Computed values

ordered LaAuGe0.5Sn0.5 (space group P3m1) was studied in DFT (PBE), where its ΔE_f equals -0.87 eV atom⁻¹.